LaTa2Ru3 (P4/mmm) by PET-OMAD-S (machine-learned potential) → elastic stiffness coefficient c$_{44}$ 31.39 GPa, Poisson's ratio from the Hill-averaged bulk and shear moduli 0.342, v$_{L}$ (polycrystal) 4.431 km s⁻¹, polycrystalline transverse sound velocity 2.173 km s⁻¹, Debye temperature from elastic constants 279.8 K
HfCaSb$_{2}$ (R3m, rhombohedral) by MACE-MPA-0 (machine-learned potential) → elastic stiffness coefficient c$_{44}$ 35.63 GPa, Poisson's ratio from the Hill-averaged bulk and shear moduli 0.272, v$_{L}$ (polycrystal) 3.655 km s⁻¹, polycrystalline transverse sound velocity 2.046 km s⁻¹, Debye temperature from elastic constants 222.0 K
InGe$_{2}$NbO$_{8}$ (I$\bar{4}$m2, tetragonal) by PET-OMat-S (machine-learned potential) → elastic stiffness coefficient c$_{44}$ 62.70 GPa, Poisson's ratio from the Hill-averaged bulk and shear moduli 0.333, v$_{L}$ (polycrystal) 7.079 km s⁻¹, polycrystalline transverse sound velocity 3.541 km s⁻¹, Debye temperature from elastic constants 518.1 K
Hg$_{2}$PdY$_{3}$ (P$\bar{3}$m1, trigonal) by PET-OMAD-S (machine-learned potential) → elastic stiffness coefficient c$_{44}$ 25.37 GPa, Poisson's ratio from the Hill-averaged bulk and shear moduli 0.343, v$_{L}$ (polycrystal) 3.496 km s⁻¹, polycrystalline transverse sound velocity 1.710 km s⁻¹, Debye temperature from elastic constants 200.4 K
rhombohedral GeSe (R3m) by PBEsol → elastic stiffness coefficient c$_{44}$ 44.10 GPa, maximum zone-centre vibrational frequency of the computational cell 130.5 cm⁻¹, Poisson's ratio from the Hill-averaged bulk and shear moduli 0.209, v$_{L}$ (polycrystal) 4.053 km s⁻¹, polycrystalline transverse sound velocity 2.457 km s⁻¹, Debye temperature from elastic constants 288.9 K
FeTi$_{4}$ (I4/m, tetragonal) by EAM (force field) → elastic stiffness coefficient c$_{44}$ 81.14 GPa, Poisson's ratio from the Hill-averaged bulk and shear moduli 0.393, v$_{L}$ (polycrystal) 5.508 km s⁻¹, polycrystalline transverse sound velocity 2.313 km s⁻¹, Debye temperature from elastic constants 308.0 K
CGe$_{13}$ (I$\bar{4}$m2, tetragonal) by PET-OMat-S (machine-learned potential) → elastic stiffness coefficient c$_{44}$ 54.34 GPa, Poisson's ratio from the Hill-averaged bulk and shear moduli 0.212, empirically estimated Vickers hardness 6.671 GPa, v$_{L}$ (polycrystal) 4.840 km s⁻¹, polycrystalline transverse sound velocity 2.925 km s⁻¹, Debye temperature from elastic constants 343.7 K
ZnPt$_{2}$Mo (P4/mmm, tetragonal) by PET-OMat-S (machine-learned potential) → elastic stiffness coefficient c$_{44}$ 92.76 GPa, Poisson's ratio from the Hill-averaged bulk and shear moduli 0.315, v$_{L}$ (polycrystal) 4.587 km s⁻¹, polycrystalline transverse sound velocity 2.383 km s⁻¹, Debye temperature from elastic constants 321.7 K
Cu$_{2}$YMg (Fm$\bar{3}$m, cubic) by LDA → elastic stiffness coefficient c$_{44}$ 26.83 GPa, Poisson's ratio from the Hill-averaged bulk and shear moduli 0.359, v$_{L}$ (polycrystal) 4.534 km s⁻¹, polycrystalline transverse sound velocity 2.124 km s⁻¹, Debye temperature from elastic constants 276.8 K
Al$_{2}$Ga$_{3}$N$_{4}$Sb (R3m, rhombohedral) by SevenNet-l3i5 (machine-learned potential) → elastic stiffness coefficient c$_{44}$ 17.63 GPa, Poisson's ratio from the Hill-averaged bulk and shear moduli 0.334, v$_{L}$ (polycrystal) 5.459 km s⁻¹, polycrystalline transverse sound velocity 2.728 km s⁻¹, Debye temperature from elastic constants 380.6 K
Ti2CuIn (P4/mmm) by SevenNet-l3i5 (machine-learned potential) → elastic stiffness coefficient c$_{44}$ 58.66 GPa, Poisson's ratio from the Hill-averaged bulk and shear moduli 0.350, v$_{L}$ (polycrystal) 4.802 km s⁻¹, polycrystalline transverse sound velocity 2.308 km s⁻¹, Debye temperature from elastic constants 301.9 K
Cu$_{4}$Au$_{5}$ (I4/mmm, tetragonal) by MACE-MPA-0 (machine-learned potential) → elastic stiffness coefficient c$_{44}$ 58.96 GPa, Poisson's ratio from the Hill-averaged bulk and shear moduli 0.402, v$_{L}$ (polycrystal) 3.403 km s⁻¹, polycrystalline transverse sound velocity 1.376 km s⁻¹, Debye temperature from elastic constants 185.8 K